Zn2CrS4 (Aem2); BEEF-vdW; magnetization M 0.3 μ_B/atom
CaLaSe₂ (#123), (001)-plane biaxial strain: +1.5%; v2-sregTM; near-Fermi-level density of states (DOS, window half-width ≈ 0.2 eV) 0.370 states/eV per atom; average Fermi velocity 6.677 10⁵ m/s
orthorhombic SiSe₂, (001)-plane biaxial strain: -1.5%; HSE06@PBE; calculated minimum vertical band gap 2.818 eV
In₅GaAs₂Sb₄ (#8); DFT-PBEsol; V/N 31 Å³ per atom
MgScPt₄Ga₂ (#38); DFT-r2SCAN; lattice parameter a 7.185 Å; b-axis lattice constant 3.330 Å; cell parameter along the c axis 10.88 Å; D_calc 12.62 g/cm³; ⟨d_NN⟩ 2.598 Å
Li₄SnSiS₆ (#1), +3% axial strain in the [100] direction; DFT-HSE06; calculated minimum vertical band gap 3.571 eV; median energy of optical transitions 7.916 eV; strain energy 2.836 meV atom⁻¹; σ (uniaxial, tension positive) 1.555 GPa
Y₆IrO₁₂ (#148), +4.5% axial strain in the [0001] direction; MACE-MPA-0 (machine-learned potential); V/N 14 Å³ per atom
MgIn₂SnN₄ (#121), using the MgIn₂GeN₄ cell parameters; PET-OMat-S (machine-learned potential); C44 88.12 GPa; Poisson's ratio (Hill) 0.351; polycrystalline longitudinal sound velocity 6.190 km s⁻¹; polycrystalline shear wave velocity 2.965 km s⁻¹; Debye temperature from elastic wave velocities 411.7 K
CuAu-ordered In₀.₅Ga₀.₅Sb; DFT-PBEsol; K_0 47 GPa
Mn6NiBi2 (P-62m); DFT-HSE06; V/N 20 Å³ per atom
LiZnFeO₃ (#5); DFT-r2SCAN; D_calc 5.318 g/cm³; ⟨d_NN⟩ 2.042 Å; lattice parameter a 5.054 Å; b-axis lattice constant 9.028 Å; cell parameter along the c axis 2.985 Å; lattice angle β of the conventional cell 126.1 degrees
CuInGeS4 (I-4); DFT-PBEsol; C33 60.81 GPa; Poisson's ratio (Hill) 0.276; polycrystalline longitudinal sound velocity 4.114 km s⁻¹; polycrystalline shear wave velocity 2.289 km s⁻¹; Debye temperature from elastic wave velocities 272.0 K
Cr₃Fe₅ (#65), (001)-plane biaxial strain: -1%; DFT-PBEsol (remark: doubtful); magnetization M 0.4 μ_B/atom
ScAl₂Ga₂N₅ (#119), Imm2 chemical order, 0% hetero-pairs; MACE-MPA-0 (machine-learned potential); V/N 12 Å³ per atom
LaAlS₃ (#221); HLE17; calculated minimum vertical band gap 0.537 eV
Pd₃AuSn₆ (#166); DFT-HSE06; formation energy -0.4 eV per atom